Relaxed structures from a DFT study of the reaction Al(CH3)2* → AlCH3* + CH3(g) (desorption of a radical) at a surface As atom on otherwise clean InAs(110)

They can include metastable forms and reference structures, such as a clean host or a free molecule. Learned potentials proposed many of the starting structures, and made any amorphous part.

A slab (AlAs30C3H21In30), relaxed in r2SCAN+rVV10 with the first 24 atoms held:
85
Lattice="12.9031 0 0 0 12.1652 0 0 0 27.5" pbc="T T F"
H 0 1.01 6
H 4.301 1.01 6
H 8.602 1.01 6
H 0 7.093 6
H 4.301 7.093 6
H 8.602 7.093 6
H 2.151 3.679 6.18
H 6.452 3.679 6.18
H 10.753 3.679 6.18
H 2.151 9.761 6.18
H 6.452 9.761 6.18
H 10.753 9.761 6.18
In 0 0 7.429
In 4.301 0 7.429
In 8.602 0 7.429
As 2.151 4.562 7.429
As 6.452 4.562 7.429
As 10.753 4.562 7.429
In 0 6.083 7.429
In 4.301 6.083 7.429
In 8.602 6.083 7.429
As 2.151 10.645 7.429
As 6.452 10.645 7.429
As 10.753 10.645 7.429
In 2.15 2.939 9.518
In 6.451 2.95 9.536
In 10.753 2.951 9.538
In 2.16 9.033 9.54
In 6.445 9.029 9.532
In 10.747 9.034 9.535
As 4.302 1.422 9.608
As 8.603 1.428 9.604
As 12.901 1.421 9.608
As -0.001 7.518 9.602
As 4.301 7.5 9.614
As 8.6 7.509 9.607
As 6.454 4.438 11.721
As 10.747 4.437 11.731
As 2.153 4.476 11.667
In 8.598 5.977 11.729
In 12.886 5.982 11.716
As 2.152 10.495 11.748
As 6.458 10.509 11.723
As 10.745 10.51 11.729
In 0.001 12.029 11.712
In 4.304 12.032 11.713
In 8.599 12.053 11.717
In 4.324 5.986 11.757
As 0.001 1.435 13.84
As 8.561 1.448 13.848
In 2.173 2.944 13.802
As 4.318 1.427 13.851
In 10.732 2.936 13.938
As 4.317 7.44 13.927
As 0.011 7.528 13.868
As 8.587 7.515 13.88
In 6.408 9.034 13.947
In 6.421 3.03 13.979
In 2.216 9.02 13.987
In 10.742 9.039 13.959
In 12.747 5.551 15.537
In 8.594 11.639 15.537
In 12.892 11.631 15.548
In 8.56 5.534 15.574
In 4.309 11.636 15.579
As 2.2 4.493 15.978
In 4.518 5.991 16.149
As 6.463 4.221 16.313
As 10.693 4.207 16.289
As 6.458 10.339 16.269
As 10.742 10.349 16.268
As 2.143 10.361 16.282
H 12.449 1.858 17.187
H 4.567 1.904 17.251
Al 2.052 2.516 17.352
H 3.223 7.707 17.843
C 0.343 1.77 17.931
C 4.187 7.206 17.919
C 3.749 1.764 17.966
H 4.974 7.957 17.993
H 0.441 0.725 18.246
H 3.661 0.704 18.227
H 12.879 2.32 18.807
H 4.205 6.572 18.806
H 4.078 2.279 18.878

A slab (AlAs30C2H18In30, net moment 1 μB), relaxed in r2SCAN+rVV10 with the first 24 atoms held:
81
Lattice="12.9031 0 0 0 12.1652 0 0 0 27.5" pbc="T T F"
H 0 1.01 6
H 4.301 1.01 6
H 8.602 1.01 6
H 0 7.093 6
H 4.301 7.093 6
H 8.602 7.093 6
H 2.151 3.679 6.18
H 6.452 3.679 6.18
H 10.753 3.679 6.18
H 2.151 9.761 6.18
H 6.452 9.761 6.18
H 10.753 9.761 6.18
In 0 0 7.429
In 4.301 0 7.429
In 8.602 0 7.429
As 2.151 4.562 7.429
As 6.452 4.562 7.429
As 10.753 4.562 7.429
In 0 6.083 7.429
In 4.301 6.083 7.429
In 8.602 6.083 7.429
As 2.151 10.645 7.429
As 6.452 10.645 7.429
As 10.753 10.645 7.429
In 2.153 2.929 9.511
In 10.748 2.934 9.521
In 6.451 2.953 9.533
In 2.173 9.033 9.533
In 6.454 9.032 9.536
In 10.732 9.04 9.538
As -0.001 1.405 9.639
As 4.311 1.419 9.607
As 8.592 1.42 9.607
As -0.001 7.543 9.576
As 4.31 7.498 9.62
As 8.599 7.501 9.618
As 2.154 4.477 11.645
As 6.453 4.436 11.716
As 10.745 4.475 11.664
In 12.9 5.994 11.667
As 2.196 10.502 11.739
As 10.716 10.518 11.739
In 0.012 11.979 11.735
In 4.339 12.043 11.721
In 8.565 12.051 11.726
In 4.326 5.984 11.766
In 8.577 5.992 11.769
As 6.454 10.459 11.763
As 12.9 7.686 13.712
As 4.345 1.445 13.849
In 2.207 2.962 13.786
In 10.708 2.963 13.817
As 0 1.446 13.925
As 8.557 1.457 13.854
In 10.614 9.02 13.949
In 6.447 3.08 13.995
As 4.314 7.338 13.998
As 8.584 7.357 14.005
In 6.443 8.928 13.985
In 2.288 9.009 13.957
In 0.01 5.743 15.344
In 12.897 11.518 15.543
In 4.313 11.634 15.541
In 8.578 11.636 15.536
As 10.951 4.238 16.137
As 2.026 4.279 16.079
In 4.435 5.829 16.245
In 8.462 5.762 16.246
As 2.181 10.315 16.262
As 6.447 10.328 16.26
As 10.708 10.315 16.262
Al 0.064 2.78 16.447
As 6.388 4.081 16.391
H 2.921 7.456 17.841
H 1.012 0.839 17.914
H 12.133 0.797 17.94
C 0.105 1.45 17.885
C 3.948 7.102 17.931
H 4.621 7.961 17.929
H 0.101 2.04 18.81
H 4.068 6.543 18.858

A slab (AlAs30C2H18In30, net moment 1 μB), relaxed in r2SCAN+rVV10 with the first 24 atoms held:
81
Lattice="12.9031 0 0 0 12.1652 0 0 0 27.5" pbc="T T F"
H 0 1.01 6
H 4.301 1.01 6
H 8.602 1.01 6
H 0 7.093 6
H 4.301 7.093 6
H 8.602 7.093 6
H 2.151 3.679 6.18
H 6.452 3.679 6.18
H 10.753 3.679 6.18
H 2.151 9.761 6.18
H 6.452 9.761 6.18
H 10.753 9.761 6.18
In 0 0 7.429
In 4.301 0 7.429
In 8.602 0 7.429
As 2.151 4.562 7.429
As 6.452 4.562 7.429
As 10.753 4.562 7.429
In 0 6.083 7.429
In 4.301 6.083 7.429
In 8.602 6.083 7.429
As 2.151 10.645 7.429
As 6.452 10.645 7.429
As 10.753 10.645 7.429
In 2.157 2.939 9.527
In 10.748 2.934 9.517
In 6.454 2.965 9.547
In 2.187 9.026 9.531
In 6.44 9.044 9.547
In 10.724 9.024 9.53
As 0.001 1.416 9.601
As 4.316 1.421 9.617
As 8.59 1.417 9.618
As 0.003 7.547 9.574
As 4.315 7.49 9.623
As 8.581 7.507 9.613
In 12.901 11.928 11.638
As 2.161 4.483 11.678
As 6.451 4.469 11.735
As 10.748 4.492 11.658
In 0.008 6.007 11.67
As 2.195 10.486 11.731
As 10.706 10.48 11.732
In 4.328 12.04 11.735
In 8.571 12.036 11.736
In 4.308 6.014 11.795
In 8.595 6.009 11.761
As 6.45 10.451 11.79
As 0 1.388 13.67
In 2.11 2.93 13.808
In 10.779 2.895 13.753
As 0.034 7.667 13.76
As 4.291 1.443 13.865
As 8.573 1.454 13.854
In 6.415 2.999 13.944
As 4.256 7.395 14.025
As 8.66 7.463 13.991
In 6.414 8.944 14.039
In 2.233 9.136 14.044
In 10.761 9.148 14.052
In 0.038 5.694 15.365
In 4.296 11.652 15.602
In 8.606 11.654 15.576
In 8.512 5.432 15.661
In 12.9 12.073 15.834
As 1.975 4.166 16.149
As 10.92 4.224 16.076
In 4.404 5.845 16.223
As 6.414 4.099 16.349
As 6.455 10.361 16.289
As 2.087 10.493 16.322
As 10.808 10.495 16.329
Al 0.014 2.829 17.087
H 3.018 7.579 17.808
C 3.949 7.037 17.974
H 4.755 7.755 18.126
H 3.856 6.394 18.848
C 12.803 2.624 19.026
H 11.862 2.155 19.321
H 0.721 2.01 19.403
H 12.863 3.603 19.511
